Na₂CoSe₂ [Ibam], Cr incorporated on the Co sublattice, 1 in 6 / LDA (remark: not the ground state) / D(E) averaged from about 0.4 eV below to about 0.4 eV above EF 0.722 states/eV per atom / near-EF spin polarization -30.96 % / net spin magnetic moment per cell 12.3 Bohr magnetons / highest spin magnetic moment among all atomic sites 1.950 Bohr magnetons
Nb₃Ir₄Zn [P4/mmm] / PET-OMat-S (machine-learned potential) / volume per atom 15.7 Å³ per atom
MgLa₂Al [P4/mmm], Si incorporated on the Al sublattice, 1 in 8 / MGGAC / D(E) averaged from about 0.4 eV below to about 0.4 eV above EF 0.662 states/eV per atom
Sc₂Au₄ZnGa(112̄0) slab [R3̄m], 11.5 Å film / r2SCAN / vacuum work function 4.25 eV
CaHfBr₆ [Pmma] / r2SCAN+D3(BJ) / ΔEf -1.91 eV atom⁻¹
B₄P₂AsSb [P4̄m2], neutral missing As atom, 32-atom cell / vdW-DF2 / net spin magnetic moment per cell 0.998 Bohr magnetons / highest spin magnetic moment among all atomic sites 0.100 Bohr magnetons
Ti₄NiZn(110) slab [P4/mmm], 8.4 Å film / LDA (remark: doubtful: it includes the strain energy of another functional's geometry) / surface energy σ 2.42 J/m²
RuPd₂NiGe₂(001) slab [P4₂/nmc], 19.1 Å film / LDA / D(E) averaged from about 0.2 eV below to about 0.2 eV above EF 0.918 states/eV per atom
Nb₉Pd₂₅Au₂ [C2], far pair / r2SCAN+SOC / D(E) averaged from about 0.4 eV below to about 0.4 eV above EF 0.496 states/eV per atom
beta-TaNO [P21/c], (110) surface, 7.0 Å film / PBEsol / surface energy σ 1.81 J/m²
CsAuF4 [C2/m] / WC (remark: doubtful: the result may have an error that comes from the set-up or the analysis) / computed width of the largest electronic gap close to EF 2.595 eV
Sr₃PtGa₃Ge₂(101̄0) slab [P6̄2m], 12.4 Å film / HSE06 / vacuum work function 2.70 eV
CaCu₂GeSe₄(100) slab [I4̄2m], 12.2 Å film / r2SCAN / computed Eg^dir 1.187 eV
Cr₂ZrS₄(001) slab [C2/m], 10.8 Å film / PBEsol / D(E) averaged from about 0.2 eV below to about 0.2 eV above EF 0.513 states/eV per atom / near-EF spin polarization 38.35 % / highest spin magnetic moment among all atomic sites 2.722 Bohr magnetons
Na₂CdPbO₄ [P2/m], neutral missing Na atom (site 2 of 2), 32-atom cell, from the pure elements / r2SCAN / formation energy E_f 4.05 eV
TlInBr₃ [R3] / LDA / computed width of the largest electronic gap close to EF 1.486 eV / computed energy of the lowest unoccupied state relative to the highest occupied state 1.486 eV
SrVNiAs2 [I-4m2], neutral Ni vacancy, 25-atom cell / PBEsol+DMFT / max. long-lived d moment (PM state) 0.999 Bohr magnetons / max. d-shell μ_inst 2.129 Bohr magnetons
HfPtAl [P-62m] / LDA / D(E) averaged from about 0.2 eV below to about 0.2 eV above EF 0.406 states/eV per atom
SrCuF₄ [I4/mcm], neutral missing Cu atom, 24-atom cell / PBEsol / net spin magnetic moment per cell 3 Bohr magnetons / highest spin magnetic moment among all atomic sites 1.112 Bohr magnetons
MnFe₂CoPt₂ [P4mm] / PBEsol (remark: doubtful) / D(E) averaged from about 0.2 eV below to about 0.2 eV above EF 1.140 states/eV per atom / near-EF spin polarization -27.34 % / highest spin magnetic moment among all atomic sites 2.751 Bohr magnetons
Be₂Zn₃S₃Se₂ [R3m], neutral missing S atom (next to 1 Be and 3 Zn), 40-atom cell / DD-r2SCANH / computed width of the largest electronic gap close to EF 2.476 eV / computed energy of the lowest unoccupied state relative to the highest occupied state 2.476 eV
BaSn₂Te₃(010) slab [P1̄], 7.0 Å film / GW (G0W0 from r2SCAN) / computed Eg^dir 1.486 eV
Ruddlesden–Popper Sr₃Ti₂O₇, W incorporated on the Sr sublattice (12-fold site), 1 in 12 / r2SCAN / cell parameter a 3.884 Å / unit cell dimension c 20.47 Å / avg. dopant–NN distance (12 neighbors) 2.691 Å / relative change in volume per atom -0.303 %
Ti4CoAg [P4/mmm] / EAM (force field) / volume per atom 16.6 Å³ per atom
ScPtSn [P6̄2m] / PBEsol / D(E) averaged from about 0.4 eV below to about 0.4 eV above EF 0.337 states/eV per atom
CsAsF₄ [C2] / r2SCAN-L (remark: doubtful) / hole effective mass (harmonic mean over directions) 6.715 m_0
cubic Hf₃N₄, Mg incorporated on the Hf sublattice, 1 in 24 / PBEsol / substitution energy E_sub 4.38 eV
ScMoO₂ [R3̄m] / HSE06 / D(E) averaged from about 0.2 eV below to about 0.2 eV above EF 0.359 states/eV per atom / Fermi-surface average of vF 6.248 10⁵ m/s
RbLi₂YCl₆(112̄0) slab [R3̄], 9.7 Å film / PBEsol / electron affinity χ 2.69 eV
ordered Cd₀.₂₅Hg₀.₅Zn₀.₂₅S [R3m], Ga incorporated on the Zn sublattice, 1 in 4 / PBEsol / substitution energy E_sub 0.71 eV
Cd3ZnTe2Se2 [C2] / rMS-RPBEl / computed energy gap 0.88 eV
Ti₂In [I4/mmm], Pb incorporated on the In sublattice, 1 in 9 / PET-OMat-S (machine-learned potential) / substitution energy E_sub 0.42 eV